Formula & Space group & System & Method & V/N [Å^3/atom] \\
\hline
ordered GeAs$_{0.5}$P$_{0.5}$ & Aem2, orthorhombic & 2/2 superlattice & r²SCAN & 19.1 \\
LaYAs$_{2}$Te$_{2}$ & Pmc2$_{1}$, orthorhombic & 1/1 superlattice & PET-MAD-S 1.6 (machine-learned potential) & 27.6 \\